First-principles data

DFT (r2SCAN) gives the (010) surface plane of monoclinic Y2Ti2O7 (yttrium dititanate) [No. 12] (outermost layer Y, subsurface 2 O, from the bulk band edges) a valence band maximum below the vacuum level of 5.9 eV.
DFT (r2SCAN) gives the (110) surface plane of tetragonal InS (indium(II) sulfide) [No. 139] (outermost layer InS, subsurface InS, from the bulk band edges) a valence band maximum below the vacuum level of 4.7 eV.
hybrid DFT (HSE06) predicts that the (0001) rhombohedral BiSiSe3 surface [No. 148] (outermost layer 3 Se, subsurface Si, from the bulk band edges) has a valence band maximum below the vacuum level of 5.6 eV.
hybrid DFT (HSE06) gives the (010) surface of Mg3Te2Se [Cc] (ending in MgTeSe over Mg, from the bulk band edges) a valence band maximum below the vacuum level of 6.4 eV.
r2SCAN+rVV10 predicts that the (100) surface plane of orthorhombic K2ReOCl5 (potassium pentachlorooxorhenate(V)) [No. 62] (outermost layer half a layer of O2Cl2, subsurface Re, 2 Cl, 2 K, Cl, 2 Cl, Cl, 2 K, 2 Cl, Re and O2Cl2, from the bulk band edges) has a valence band maximum below the vacuum level of 5.6 eV.
hybrid DFT (HSE06) predicts that the (100) thiospinel MnSc2S4 surface (outermost layer half a layer of Mn, subsurface Sc2S4, from the bulk band edges) has a valence band maximum below the vacuum level of 6.3 eV.